Computed values

[DFT-PBE] GaAlO3 (No. 8): min. Al–1NN distance = 1.790 Å, first-shell Al bond distance (max.) = 2.060 Å
[DFT-PBEsol] ScCu3In2O6 (No. 12), +1.5% strain applied along the [010] axis: electron band mass = 0.55 m₀
[DFT-PBEsol] RbBiTe2 (No. 194): single-crystal elastic constant C33 = 45.20 GPa, single-crystal elastic constant C44 = 17.22 GPa
[PET-OMat-S (machine-learned potential)] CrNbCN (No. 160): lowest optical-branch frequency at the BZ center (negative for an imaginary mode) = 171.0 cm-1
[PBEsol+U] chromous fluoride (No. 14), under biaxial strain of -1.2% in the (100) plane: total magnetic moment per atom = 1.33 Bohr magnetons per atom
[LDA (VWN)] Pb4S2SeTe (No. 6), under biaxial strain of +0.75% in the (100) plane: calculated band gap = 0.26 eV
[PET-OMat-S (machine-learned potential)] EuPd2Sn2 (No. 129), under biaxial strain of +1.5% in the (100) plane: average volume per atom = 23.6 Å³ per atom
[DFT-PBEsol] Pt3PdSi4 (Pm), +3.6% biaxial strain in the (100) plane, other dimensions held: average DOS within approximately ±0.2 eV of the Fermi level = 0.270 states/eV per atom, strain energy per atom = 45.95 meV atom⁻¹, average in-plane stress (tensile positive) = 12.50 GPa